DFT results

* alpha-Al2O3, (Si_Al–Hf_Al) defect complex, lowest formation energy configuration for each q: DFT (r2SCAN) (remark: not checked against measurements) lowest principal elastic dipole moment at charge 0 (positive sign: defect expands the lattice) 22.3 eV, intermediate eigenvalue of the elastic dipole tensor in charge state 0 (positive for lattice expansion) 28.7 eV, largest principal value of the elastic dipole tensor in charge state 0 (positive for lattice expansion) 28.7 eV
* O substituting for C close to the interface of SiO2 with the polar 4H-SiC surfaces, site bound to 4 Si in 4H-SiC, 0.5 Å from interface 1, where its (0001) silicon face meets SiO2: HISS (remark: one site in one model; its depth differs with its charge; the same calculation in HSE06 missed its lab check) +2/+1 CTL referenced to the 4H-SiC VBM 1.76 eV, +1/0 CTL referenced to the 4H-SiC VBM 2.41 eV